Crystal  Symmetry  Case  Method  Distance between Zn and its 4 nearest Ga neighbours [Å]  Zn–Ga bond-stretching force constant (4 nearest Ga neighbours) [eV/Å²]  Distance between Zn and its 6 nearest Sb neighbours [Å]  Zn–Sb bond-stretching force constant (6 nearest Sb neighbours) [eV/Å²]
zinc-blende GaSb  F-43m  interstitial Zn, neutral  r2SCAN meta-GGA  2.72  1.6  3.10  1.0